Calculated properties

GGA-PBEsol gives TiCuGe (space group P4/nmm, No. 129) a ΔE_f of -0.50 eV per atom.

EAM (force field) gives WPt2Cu (space group P4/mmm, No. 123) a mean atomic volume of 14.7 Å3/atom.

GGA-PBEsol predicts that Mo2Ru4AgAl (space group R-3m, No. 166) (-1.2% axial strain in the [0001] direction) has a mean atomic volume of 14.2 Å3/atom.

GGA-PBEsol predicts that Al3Ga3P4As2 (space group P3m1, No. 156) has a CBM effective mass of 0.35 mₑ.

r²SCAN gives KBa2O6At (space group R-3, No. 148) a CBM effective mass of 0.78 mₑ.

PBEsol+D3 predicts that Ga2AlNP2 (space group P3m1) (+3% biaxial strain in the (0001) plane) has a mean atomic volume of 17.9 Å3/atom.

GGA-PBEsol gives Ca2Mn4PbGe3 (space group Amm2) (on the lattice of Ba2Mn4PbGe3) (remark: without LO-TO splitting) a highest phonon wavenumber at q = 0 (without LO–TO splitting) of 250 1/cm.

GGA-PBEsol gives AgSn4 (space group Ccce, No. 68) (remark: doubtful) a DOS near E_F (about ±0.2 eV) of 0.472 states/eV per atom.

HISS gives SrGe4O9 (space group C2, No. 5) a B_0 of 134 GPa.

r2SCAN+D3(BJ) gives Pd4CuGaP (space group P4/mmm) a mean atomic volume of 14.1 Å3/atom.

GGA-PBEsol gives LaPtGe (space group Fdd2, No. 43) a mean atomic volume of 22.4 Å3/atom.

DFT-LDA gives Hf2Nb2PdIn (space group Pm) (remark: doubtful: it includes the strain energy of another functional's geometry) an enthalpy of mixing ΔH_mix from the Cmmm end members Nb4PdIn and Hf4PdIn of 42.16 meV atom⁻¹.

r²SCAN gives CsRbAu2Br2F4 (space group Cm) (remark: doubtful: it relaxed to a cell whose proportions differ from the given one's by over 8%) a calculated lowest direct band-gap energy E_dir of 1.269 eV.

HSE gives Sr2Pd3Ge (space group R-3m, No. 166) a mean atomic volume of 20.5 Å3/atom.

r²SCAN predicts that corundum V2O3 (-1% (11-20) biaxial strain) has a magnetic moment per atom of 0.80 μ_B/atom.

BEEF-vdW predicts that CaAu2AgZn2 (space group P-3m1, No. 164) has a B_0 of 58 GPa.